AuPd2Sn [P4/mmm] was studied in PET-OMat-S (machine-learned potential), where its bulk modulus equals 134 GPa.

ZnPb2Br5Cl [Cm] was studied in DFT-PBEsol, where its transverse speed of sound in a polycrystal equals 1.169 km/s and its elastic Debye temperature equals 125.6 K.

Within HSE06+D3(BJ), ScGaTe3 [Cmc21] is found to have a volume of 29.2 Å³/atom.

Within MS2, Sn2Si4GeC [Cmm2] is found to have a density of states within about 0.4 eV of the Fermi level of 0.116 states/eV per atom.

Within DFT-PBEsol, Ga2Al3P3Bi2 [Imm2] (remark: without LO-TO splitting) is found to have a highest zone-center phonon of 418 cm-1.

Within WC, Sr2CdSi [Amm2] (with the lattice vectors of Sr2InSi) is found to have a density of states within about 0.2 eV of the Fermi level of 0.714 states/eV per atom and a mean Fermi velocity of 2.314 10⁵ m/s.

Within PBEsol+D3(BJ), AgIn2AsS2 [I-4m2] is found to have a calculated band gap of 0.00 eV.

Within DFT-PBEsol, Fe7Al2 [P-3m1] (biaxially strained by +1.2% in the (0001) plane) is found to have a magnetic moment of 1.60 μB/atom.

Within r²SCAN+D3(BJ), K2Na2SeTe [P4mm] (remark: doubtful) is found to have a hole mass (harmonic mean over directions) of 0.862 m_e.

Within DFT (LDA), Li2ZrSe3 [C2/m] is found to have a hole mass (harmonic mean over directions) of 0.389 m_e.

ZnPtNi2N [P4/mmm] was studied in DFT-r2SCAN, where its volume equals 11.3 Å³/atom.

Ta2W2Mo [I4mm] was studied in optB86b-vdW, where its calculated band gap equals 0.00 eV.

Within DFT-HSE06, Zr4AuCu [Cmmm] is found to have a density of states within about 0.2 eV of the Fermi level of 0.455 states/eV per atom.

As measured, unstrained SnO2 (P42/mnm) has a band gap of 3.6 eV (bulk). Within OFR2, rutile SnO2 [P42/mnm] (-0.75% biaxial strain in the (100) plane) is found to have a calculated band gap of 1.13 eV.

RbSeO4 [P-1] was studied in DFT-PBEsol (remark: without LO-TO splitting), where its highest zone-center phonon equals 932 cm-1.

Ga3Al2N4Sb [R3m] was studied in vdW-DF-cx (remark: doubtful), where its density of states within about 0.2 eV of the Fermi level equals 0.143 states/eV per atom.

Ti2SiC [P4/mmm] (uniaxially strained by -0.5% along [100]) was studied in TPSS, where its density of states within about 0.2 eV of the Fermi level equals 0.194 states/eV per atom and its mean Fermi velocity equals 3.572 10⁵ m/s.

Within PET-OMAD-S (machine-learned potential), Al3GaC2O2 [Fmm2] (+1.6% uniaxial strain along [010]) is found to have a volume of 11.4 Å³/atom.

Within r²SCAN+rVV10, Cr2Se3S [Cm] (remark: doubtful: it relaxed to a cell whose proportions differ from the given one's by over 8%) is found to have a volume of 19.7 Å³/atom.

Within MACE-MPA-0 (machine-learned potential), Cs2TeO4 [I4/mmm] is found to have a lowest optical phonon at the zone centre (negative if imaginary) of 69.60 cm⁻¹.

Within DD-RSH-CAM, wurtzite-derived Mg2PN3 is found to have a calculated smallest direct gap of 6.935 eV.

Within PET-MAD-S 1.6 (machine-learned potential), In6PSb4As [C2] is found to have a bulk modulus of 48 GPa.

CsTaOBrF3 [P1] was studied in HSE06+D3(BJ), where its calculated smallest direct gap equals 4.420 eV, its shear modulus (Hill average) equals 7.67 GPa, its Young's modulus (Hill average) equals 20.02 GPa, its Poisson's ratio (Hill average) equals 0.305, its longitudinal speed of sound in a polycrystal equals 2.343 km/s and its transverse speed of sound in a polycrystal equals 1.241 km/s.

Ti2S3Te [P3m1] was studied in HSE06+D3(BJ), where its calculated band gap equals 0.00 eV.

Within DFT-HSE06, Ga4GeSb2Te [I-42m] is found to have a lattice constant a of 6.063 Å, a lattice constant c of 12.13 Å, a density of 5.380 g/cm³, a mean distance to the nearest neighbour of 2.545 Å and a mean distance from Ga to its 4 nearest neighbours of 2.630 Å.

HgSiN2 [I-42d] was studied in DFT-HSE06, where its calculated smallest direct gap equals 2.364 eV.

Within DFT-r2SCAN, Cd2Zn4S3Se3 [P3m1] (+1% biaxial strain in the (10-10) plane, other dimensions held) is found to have a calculated smallest direct gap of 1.116 eV.

wolframite indium niobate was studied in DFT-r2SCAN, where its highest zone-centre vibration of the computed cell equals 807.1 cm⁻¹.

MnIr8 [I4/mmm] was studied in r²SCAN+rVV10, where its volume equals 13.9 Å³/atom.

Within DFT-HSE06, Mg2NaInSe4 [Cm] is found to have a density of 3.690 g/cm³, a mean distance to the nearest neighbour of 2.586 Å, a lattice constant a of 15.69 Å, a lattice constant b of 4.272 Å, a lattice constant c of 7.534 Å and a β of the conventional cell of 116.5 °.

Zn3InAlS6 [R3m] was studied in HSE06+D3(BJ), where its calculated band gap equals 0.86 eV.

Ti3TaMoAl [I4/mmm] was studied in DFT-PBEsol, where its elastic constant C33 equals 207.1 GPa, its elastic constant C44 equals 52.79 GPa, its Poisson's ratio (Hill average) equals 0.356, its longitudinal speed of sound in a polycrystal equals 5.205 km/s, its transverse speed of sound in a polycrystal equals 2.460 km/s and its elastic Debye temperature equals 326.3 K.